InGaSTe (Pm, No. 6), neutral point defect Ga(In) (next to 1 In and 3 S), 32-atom cell, from the pure elements / HSE06 (remark: doubtful: it includes the strain energy of another functional's geometry) / formation energy E_f: -0.08 eV
RhAl3 (P42/mnm), neutral Rh vacancy, 32-atom cell, Rh-rich / HSE06 (remark: doubtful: it includes the strain energy of another functional's geometry) / formation energy E_f: 3.48 eV
Ba3Hf2MnO9 (P-3m1), neutral Li interstitial, 30-atom cell, from the pure elements / r2SCAN+rVV10 (remark: doubtful: it includes the strain energy of another functional's geometry) / formation energy E_f: 0.47 eV
NiZnGa (P42/mmc), neutral Ni-on-Ga antisite, 24-atom cell, from the pure elements / r2SCAN / formation energy E_f: 1.04 eV
MgIn2Se4 (magnesium indium selenide) (P-42m, No. 111), neutral point defect Cu(i), 28-atom cell, from the pure elements / WC (remark: doubtful: it includes the strain energy of another functional's geometry) / formation energy E_f: 0.56 eV
ZnInGaSe3Te (P1, No. 1), neutral point defect Zn(i), 35-atom cell, from the pure elements / r2SCAN / formation energy E_f: 1.87 eV
Sn2Si4C5Ge (P2, No. 3), neutral point defect Vac(C) (site 1 of 3), 24-atom cell, from the pure elements / PBEsol / formation energy E_f: -1.21 eV
Hf2ZrNi4Si4 (C2/m, No. 12), neutral point defect Vac(Si) (6-fold site), 33-atom cell, from the pure elements / LDA (remark: doubtful: it includes the strain energy of another functional's geometry) / formation energy E_f: 3.98 eV